Calculated properties

Task: estimate the HSE06 result for Mg2V3O8 [P63mc].
Answer: calculated smallest direct band-gap energy Eg,dir 2.41 eV, crystal density 4.01 g/cc and E_compound − E_competing phases 79 meV per atom

Q: What does r2SCAN+rVV10 give for Cd4Se3S [Pmn21]?
A: The G-modulus is 14 GPa and the modulus of elasticity is 40 GPa.

Q: What does r2SCAN+rVV10 give for CaMgBi [I4/mmm]?
A: The formation enthalpy is -0.7 eV atom⁻¹.

Task: estimate the r2SCAN result for PdPt₇ [Fm3̄m].
Answer: V/N 15 Å³/atom

Q: What does r2SCAN+rVV10 give for LiSr₂InGe₂ [Pnma]?
A: The elongation of the equilibrium morphology is 1, the flatness of the Wulff construction is 1.08, the dominant facet family's share of the equilibrium crystal shape (ECS) area is 29 %, the Wulff-averaged surface energy is 0.90 J/m2, the E_f of a 5 nm nanoparticle is -0.485 eV atom⁻¹ and the Wadell sphericity of the Wulff polyhedron is 0.96.

Q: What does G0W0 from r2SCAN (with r2SCAN's spin-orbit coupling added) give for CsAlSe2 [C2/c]?
A: The calculated lowest direct G₀W₀ quasiparticle gap including SOC is 4.85 eV and the calculated minimum direct gap minus fundamental gap from G0W0 with spin-orbit coupling is 0.01 eV.

Q: What does r2SCAN+rVV10 give for the (510) surface of Hf5N2 [C2/c]?
A: The surface energy is 2.3 J/m2.

Q: What does QSGW with the vertex give for Ag₂CdSiSe₂S₂ [C2]?
A: The quasiparticle band gap from QSGW including vertex corrections is 2.13 eV and the lowest direct QP bandgap (QSGW incl. vertex correction) is 2.24 eV.